First-principles data

r2SCAN predicts that Na in solid solution in RuSi in Pm3̄m (Δμ_i ≤ 0 and vacancy E_f ≥ 0 as the only bounds on the rich limits, no limits from other compounds) (remark: this method missed its lab check; may not be converged with the cell's size; this route is in doubt) has an equilibrium activation energy of diffusion by Si vacancies, from its most stable site (Ru-rich) of 2.76 eV and an equilibrium activation energy of diffusion by Si vacancies, from its most stable site (Si-rich) of 3.03 eV.